DFT results

Ti2MoFe (P4/mmm, #123), (110) facet, t_film = 6.4 Å / optPBE-vdW / electronic density of states near the Fermi level (within about 0.2 eV) 1.313 states/eV per atom / spin polarization near EF -8.63 % / maximum atom-resolved spin moment 1.075 μ_B
MoNi2Zn (P4/mmm, #123), (110) facet, t_film = 5.6 Å / LDA (remark: doubtful) / electronic density of states near the Fermi level (within about 0.2 eV) 0.914 states/eV per atom
WPt4Cu3 (I4/mmm, #139), (100) facet, t_film = 9.7 Å / r2SCAN+SOC / electronic density of states near the Fermi level (within about 0.2 eV) 0.593 states/eV per atom
ZrTiNbN3 (C2/c, #15), (010) facet, t_film = 9.3 Å / HSE06 / electronic density of states near the Fermi level (within about 0.2 eV) 0.329 states/eV per atom
BaPt4Si4 (I4/m, #87) / HSE06 / electronic density of states near the Fermi level (within about 0.2 eV) 0.148 states/eV per atom
MoRh (P4/mmm, #123), (110) facet, t_film = 5.8 Å / HSE06 / electronic density of states near the Fermi level (within about 0.2 eV) 0.865 states/eV per atom
HfZr4Ag (P4/mmm), (110) surface, 6.6 Å film / HSE06 / electronic density of states near the Fermi level (within about 0.2 eV) 1.071 states/eV per atom
Ir2Ni5Ga (Fmmm, #69) / r2SCAN / electronic density of states near the Fermi level (within about 0.2 eV) 1.292 states/eV per atom / isotropic shear modulus μ (Hill approximation) 93.76 GPa / Young's modulus (Voigt–Reuss–Hill average) 249.4 GPa / VRH Poisson's ratio 0.330 / longitudinal wave speed cL in a polycrystal 5.311 km/s / polycrystalline transverse sound velocity 2.675 km/s
Ba2PtAuAl4 (Amm2, #38), (010) facet, t_film = 10.7 Å / HISS / electronic density of states near the Fermi level (within about 0.2 eV) 0.440 states/eV per atom
NpPd2Si2 (I4/mmm, #139) / rVV10 (remark: not the ground state) / electronic density of states near the Fermi level (within about 0.2 eV) 1.126 states/eV per atom / spin polarization near EF 36.83 % / maximum atom-resolved spin moment 3.415 μ_B
Sc4BBr3Cl2 (C2/m, #12), (010) facet, t_film = 7.2 Å / r2SCAN / electronic density of states near the Fermi level (within about 0.2 eV) 0.536 states/eV per atom
Zr4RhGa (I422, #97), (100) facet, t_film = 16.6 Å / r2SCAN / electronic density of states near the Fermi level (within about 0.2 eV) 0.894 states/eV per atom